* amorphous SiO2 film surface with an areal OH density of 4.1/nm², reaction [C5H8O2]H* + RuO4 → [C5H8O2]ORuO2(OH)* at a full inhibitor layer of pivalic acid (bound by tBuCOOH + OH* → C5H9O2* + H2O; 2.8 per nm²), lateral cell area 1.45 nm², under 10 Pa of gas: transition-state theory on HSE06-D3(BJ)//r2SCAN+rVV10 (remark: not checked against measurements; one patch of a glass that a learned potential made; the slab has a lower form; with estimated vibrations) Arrhenius activation energy of the reaction from the adsorbed state at 250 °C 1.35 eV, log10 of the forward rate constant from the adsorbed state (s⁻¹) at 250 °C -0.8, log10 kr (reverse reaction, kr in s⁻¹) at 250 °C -12.8, log10 of the reaction probability per impingement at T = 250 °C -11.6